Computed values

formula	space group	case	functional	electronic DOS in a window of about ±0.4 eV centered on the Fermi energy [states/eV per atom]
Pb4 Si3 Sn5	P3m1, trigonal	in the Sn5Ge4Si3 lattice	GGA-PBEsol	0.202